Simulation summary

Calculations on palladium on a lattice site ($\mathrm{Pd_{Si}}$) in c-Si (charge -1, spin 1/2, about C1 symmetry, nucleus: Si with 4 Si at 2.34 to 2.36 Å, 3.85 Å from the atom with the most spin) with HSE06 (remark: not the lowest state that a search found; the ground state is unsure) yield a spin density integrated over the atom's Voronoi cell of 0.041 electrons, a PAW-sphere s spin population of the atom of 0.003 electrons, a N$_{p}$↑ − N$_{p}$↓ in the atom's PAW sphere of 0.008 electrons and a d-orbital spin population in the atom's PAW sphere of 0.004 electrons.